First-principles data

With r2SCAN+D3(BJ)-ATM, we obtain for Mg2Sb2O7 (space group C2/m) a formation energy of -2.0 eV per atom.
With HSE06, we obtain for Na3AsS4 (space group I-43m) a formation energy of -0.8 eV per atom.
With HSE06, we obtain for Sn3Zn3Sb5P (space group Cm) (remark: doubtful: it includes the strain energy of another functional's geometry) a formation energy of -0.1 eV per atom.
With mBEEF, we obtain for AlAuFeTa (space group F-43m) (remark: not the ground state) a formation energy of -0.2 eV per atom.
With HSE06, we obtain for In2Al2ZnCdO8 (space group Cm) a formation energy of -1.9 eV per atom.
Calculations on VLi3Se4 (space group P-43m) with PET-OMat-S (machine-learned potential) yield a formation energy of -1.0 eV per atom.
Calculations on SrNiSn2Ge (space group I4mm) with r2SCAN+rVV10 yield a formation energy of -0.5 eV per atom.
Calculations on NbSe2Br2 (space group P-1) with r2SCAN+D3(BJ) yield a formation energy of -1.0 eV per atom.
With BLYP, we obtain for Co3Ir3MoTi (space group P-4m2) a formation energy of -0.3 eV per atom.
Calculations on InTlFrCl3 (space group Cmmm) with PBEsol yield a formation energy of -1.2 eV per atom.
With PBEsol, we obtain for AlInPd2 (space group P4/mmm) a formation energy of -0.7 eV per atom.
With rSCAN, we obtain for CaRhGa3 (space group I4mm) (remark: doubtful: it includes the strain energy of another functional's geometry) a formation energy of -0.6 eV per atom.
Calculations on In3Ga2As2Sb3 (space group R3m) with GAM yield a formation energy of -0.1 eV per atom.
Calculations on Ca2YAuO6 (space group Fm-3m) with MACE-MPA-0 (machine-learned potential) yield a formation energy of -2.0 eV per atom.
With r2SCAN+D3(BJ), we obtain for In4SeS3 (space group Cm) a formation energy of -0.7 eV per atom.
Calculations on CuNiMg2 (space group Fm-3m) with LDA yield a formation energy of -0.1 eV per atom.
With PBEsol, we obtain for MgCsRbCl4 (space group I4mm) a formation energy of -2.0 eV per atom.
With PBEsol, we obtain for Nb3C2 (space group P-3m1) a formation energy of -0.6 eV per atom.
With SCAN+rVV10, we obtain for MnK2Cl5Br (space group I4mm) (remark: doubtful: it includes the strain energy of another functional's geometry) a formation energy of -1.7 eV per atom.
Calculations on TiCsFrCl6 (space group F-43m) with r2SCAN+D3(BJ)-ATM yield a formation energy of -2.2 eV per atom.
With PBEsol, we obtain for SnHf2Sb3 (space group P-4m2) a formation energy of -0.4 eV per atom.
Calculations on Mg2PbSnS4 (space group P2/m) with PET-MAD-S 1.6 (machine-learned potential) yield a formation energy of -1.1 eV per atom.
With r2SCAN, we obtain for AlInO3 (space group Pmn2_1) a formation energy of -2.3 eV per atom.
With vdW-DF, we obtain for Cd4HgSeTe4 (space group I-4m2) a formation energy of -0.4 eV per atom.